* CoPd2Au (space group P4/mmm, no. 123): r2SCAN meta-GGA enthalpy of formation -0.03 eV per atom
* Ag2CuCoF6 (space group P21/c, no. 14): r²SCAN+U volume 12.4 Å3/atom
* AlGe (space group P-1, no. 2): r2SCAN meta-GGA elastic constant C45 7.8 GPa, elastic constant C46 -1.4 GPa, elastic constant C56 6.9 GPa
* LaCu4Au8 (space group I4/mmm, no. 139): r2SCAN meta-GGA L* value 82, CIELAB a* (+ red, − green) 3, b* value 9, chroma (C*ab) 9
* Ba5TiN4F2 (space group Amm2): r2SCAN meta-GGA principal EFG component Vzz at the Ti site -0.32 ×10²¹ V/m², EFG asymmetry parameter η at the Ti site 0.71, Ti NQCC (absolute value) 1.92 MHz, maximum titanium nuclear quadrupole resonance (NQR) frequency 0.389 MHz, principal EFG component Vzz at the F site 0.37 ×10²¹ V/m², EFG asymmetry parameter η at the F site 0.67
* Ca2ScZrBi4 (space group P2/m): r²SCAN+rVV10 ε1 at 633 nm 3.0, imaginary part of the dielectric function at 633 nm 9.1
* strontium digermanide (space group P-3m1, no. 164): r2SCAN meta-GGA ratio of absorption cross-section to particle volume for a small sphere suspended in water at wavelengths of 400 to 700 nm 9.0 μm²/μm³, ratio of absorption cross-section to particle volume for a small sphere suspended in water at wavelengths of 700 to 1350 nm 2.4 μm²/μm³
* CoCu7 (space group Fm-3m, no. 225): r2SCAN meta-GGA R at λ = 450 nm 62 %, R at λ = 550 nm 71 %, R at λ = 633 nm 75 %, R at λ = 650 nm 76 %
* Ir2SnSi (space group Pmmn, no. 59): r2SCAN meta-GGA occupation n_5d per Ir atom 8.2, DOS-weighted average of E − EF over occupied Ir 5d states -3.30 eV, occupation n_5s per Sn atom 1.4, DOS-weighted average of E − EF over occupied Sn 5s states -7.97 eV, occupation n_5p per Sn atom 2.5, DOS-weighted average of E − EF over occupied Sn 5p states -3.98 eV
* CsHgIn2Br8 (space group R-3): r²SCAN+rVV10 volume 35.3 Å3/atom
* CuScAs2O7 (space group C2, no. 5): HSE06 hybrid DFT computed electronic band gap 2.13 eV
* Ba2AmSbO6 (space group R-3): r2SCAN meta-GGA principal EFG component Vzz at the Ba site 2.72 ×10²¹ V/m², EFG asymmetry parameter η at the Ba site 0.00, Ba NQCC (absolute value) 15.5 MHz, maximum barium nuclear quadrupole resonance (NQR) frequency 7.77 MHz, principal EFG component Vzz at the Sb site -0.14 ×10²¹ V/m², EFG asymmetry parameter η at the Sb site 0.00
* La4O3N (space group Pm-3m, no. 221): r2SCAN meta-GGA average La Bader charge 1.58 e, average O Bader charge -1.48 e, average N Bader charge -1.88 e
* Fr2CoF5 (space group Pmmm, no. 47): r²SCAN+U total magnetic moment per atom 0.00 Bohr magnetons per atom
* Sr2Mg5Zn4 (space group C2/m, no. 12): r2SCAN meta-GGA average Sr Bader charge 1.33 e, average Mg Bader charge 1.05 e, average Zn Bader charge -1.98 e
* C20H20Cl2N4PtS4 (space group P-1): r²SCAN+rVV10 E_above_hull 198 meV per atom, E_coh per atom 4.83 eV per atom, mass per unit volume 1.99 g cm⁻³, DFT+SOC formation energy -0.101 eV per atom